V5Nb5Ta2 (space group P2/m), (1+1) SL
functional: revTPSS
remark: doubtful: it includes the strain energy of another functional's geometry
E_form: 0.09 eV atom⁻¹

W2Ag2CuAl3 (space group P4mm)
functional: GGA-PBEsol
E_form: 0.25 eV atom⁻¹

BiSbNb2O8 (space group Cm), (2+2) SL
functional: MS0
remark: doubtful: it includes the strain energy of another functional's geometry
E_form: -2.21 eV atom⁻¹

ZrCuNaS3 (space group Cmcm)
functional: LDA
remark: doubtful: it includes the strain energy of another functional's geometry
E_form: -1.40 eV atom⁻¹

MoCrB (space group P4/nbm), (2+2) SL
functional: HSE
E_form: 0.04 eV atom⁻¹

Sn2Ag3Cu3 (space group Pmm2), (1+1) SL
functional: BEEF-vdW
remark: doubtful: it includes the strain energy of another functional's geometry
E_form: 0.09 eV atom⁻¹

SnLa3Mg2 (space group Cmmm)
functional: HSE
remark: doubtful: it includes the strain energy of another functional's geometry
E_form: -0.43 eV atom⁻¹

CuNb5 (space group Cmmm)
functional: LDA
remark: doubtful: it includes the strain energy of another functional's geometry
E_form: 0.09 eV atom⁻¹